First-principles data

According to optB86b-vdW, Hg3GeF6 [R-3] has a crystal density of 7.65 g/cc and an energy above the lowest-energy combination of other phases of -20 meV per atom.